Computed values

Hf2CN [R-3m] | DFT (r2SCAN) | width of the energy window where the principal components of Re ε differ in sign 0.00 eV | C* value in CIELAB colour space 33 | CIE L* 64 | CIELAB red–green component 20 | b* component in CIE L*a*b* color space 27 | lowest plasma energy ħω_p over all polarisations 6.72 eV